NiCu2 (Immm) was studied in RPBE, where its adsorption energy of H less that of OH by RPBE equals -0.60 eV.